Crystal, Theory, Remark, Result
the gas-phase dissociative electron attachment e⁻ + SeMe(vinyl) → Se(vinyl)⁻ + CH3, PBE0-D3(BJ)//ωB97X-D3(BJ), not checked against measurements, thermodynamic energy threshold E_thr at 0 K 0.57 eV
gas-phase dissociation RhCp(C2H4)2 → Rh(C2H4)2 + Cp, B2GP-PLYP-D3(BJ)//ωB97X-D3(BJ), not checked against measurements, dissociation energy at 0 K 3.82 eV